hexagonal Mg$_6$ZnAl intermetallic (P-6m2), neutral Zn monovacancy, 48-site supercell, all Δμ = 0 relative to the elemental phases | DFT-LDA | E$_f$ 0.86 eV
monoclinic Al$_6$PAs$_3$Sb$_2$ (Pm), neutral As monovacancy (site 2 of 3), 24-site supercell, all Δμ = 0 relative to the elemental phases | WC (remark: doubtful: it includes the strain energy of another functional's geometry) | E$_f$ 3.35 eV
ScPdSn (P-62c), neutral Sc-on-Pd antisite (10-fold site), 36-atom cell, from the pure elements | HSE06 hybrid DFT (remark: doubtful: it includes the strain energy of another functional's geometry) | E$_f$ 3.23 eV
monoclinic Ti$_2$CoCu$_3$Al$_2$ intermetallic (Pm), neutral Co-on-Cu antisite (next to 3 Al, 2 Co, 2 Cu and 2 Ti), 32-site supercell, all Δμ = 0 relative to the elemental phases | DFT (PBEsol) | E$_f$ -0.09 eV
orthorhombic Sc$_3$Fe$_4$Ge$_2$Si$_2$ (Immm), neutral Sc monovacancy (6-fold site), 33-site supercell, all Δμ = 0 relative to the elemental phases | DFT (PBEsol) (remark: not the ground state) | E$_f$ 3.82 eV
Sc4In2AlN7 (Cm), neutral Sc vacancy (site 4 of 4), 42-atom cell, from the pure elements | DFT (PBEsol) | E$_f$ 9.02 eV
Ba2InGa3Ge4 (P-4m2), neutral In-on-Ge antisite (site 3 of 3), 30-atom cell, from the pure elements | HSE06 hybrid DFT (remark: doubtful: it includes the strain energy of another functional's geometry) | E$_f$ -0.17 eV
orthorhombic titanium iridium oxide TiIrO$_4$ (Pmn2$_1$), neutral Ti-on-Ir antisite, 48-site supercell, all Δμ = 0 relative to the elemental phases | PET-MAD-S 1.6 (machine-learned potential) | E$_f$ -7.00 eV
orthorhombic Sr$_2$Rh$_5$Zn$_5$ intermetallic (Pmmm), neutral Rh monovacancy (next to 3 Rh and 5 Zn), 24-site supercell, all Δμ = 0 relative to the elemental phases | r2SCAN meta-GGA | E$_f$ 1.39 eV
tetragonal VPt$_2$Pd intermetallic (P4/mmm), neutral Pd monovacancy, 32-site supercell, all Δμ = 0 relative to the elemental phases | HSE06 hybrid DFT (remark: doubtful: it includes the strain energy of another functional's geometry) | E$_f$ 2.57 eV
NbOBrI2 (C2), neutral I vacancy (site 1 of 2), 30-atom cell, from the pure elements | rVV10 | E$_f$ 1.88 eV
orthorhombic La$_2$PdCu$_3$ intermetallic (Fmmm), neutral Pd-on-La antisite (next to 8 Cu and 4 Pd), 36-site supercell, all Δμ = 0 relative to the elemental phases | r²SCAN+SOC (remark: doubtful: it includes the strain energy of another functional's geometry) | E$_f$ 2.20 eV
rhombohedral CaYSeS (R3m), neutral Y self-interstitial, 28-site supercell, all Δμ = 0 relative to the elemental phases | PET-OMat-S (machine-learned potential) | E$_f$ 5.28 eV
trigonal titanium platinum selenide TiPt$_3$Se$_8$ (P-3m1), neutral Se monovacancy (site 2 of 4), 36-site supercell, all Δμ = 0 relative to the elemental phases | rVV10 | E$_f$ 1.65 eV
cubic TaMn$_2$Ga intermetallic (Fm-3m), neutral H interstitial defect, 32-site supercell, all Δμ = 0 relative to the elemental phases | DFT (PBEsol) | E$_f$ 0.36 eV
trigonal SnPt$_2$S$_4$Se$_2$ (P3m1), neutral Se-on-Sn antisite, 36-site supercell, all Δμ = 0 relative to the elemental phases | mBEEF (remark: doubtful: it includes the strain energy of another functional's geometry) | E$_f$ 2.11 eV
rhombohedral Y$_3$Rh$_2$ intermetallic (R-3), neutral H interstitial defect, 30-site supercell, all Δμ = 0 relative to the elemental phases | r2SCAN meta-GGA | E$_f$ -0.91 eV
Ca6VO8 (I4/mmm), neutral Ca interstitial, 30-atom cell, from the pure elements | WC (remark: doubtful: it includes the strain energy of another functional's geometry) | E$_f$ -2.20 eV
rhombohedral In$_7$P$_3$As$_4$ (R3m), neutral In monovacancy (site 4 of 7), 42-site supercell, all Δμ = 0 relative to the elemental phases | DFT (PBEsol) (remark: doubtful) | E$_f$ 3.37 eV
monoclinic Cd$_5$B$_3$O$_9$F (Cm), neutral Cd monovacancy (next to 2 F and 4 O), 36-site supercell, all Δμ = 0 relative to the elemental phases | HSE06 hybrid DFT (remark: doubtful: it includes the strain energy of another functional's geometry) | E$_f$ 6.13 eV
orthorhombic Pb$_6$SeTe$_5$ (Pmmm), neutral Te monovacancy (site 3 of 3), 24-site supercell, all Δμ = 0 relative to the elemental phases | r²SCAN+rVV10 (remark: doubtful: it includes the strain energy of another functional's geometry) | E$_f$ 2.53 eV
rhombohedral La$_8$Ge$_3$Se$_5$ (R-3m), neutral Ge monovacancy, 32-site supercell, all Δμ = 0 relative to the elemental phases | HSE06 hybrid DFT (remark: doubtful: it includes the strain energy of another functional's geometry) | E$_f$ 2.73 eV
trigonal lutetium oxysulphide (Lu$_2$O$_2$S) (P-3m1), neutral O monovacancy, 30-site supercell, all Δμ = 0 relative to the elemental phases | r²SCAN+rVV10 | E$_f$ 6.89 eV
orthorhombic HfZr$_2$Ni$_4$Bi$_4$ intermetallic (Fmm2), neutral Bi monovacancy (8-fold site), 33-site supercell, all Δμ = 0 relative to the elemental phases | PET-OMat-S+D3(BJ) (machine-learned potential) | E$_f$ 4.35 eV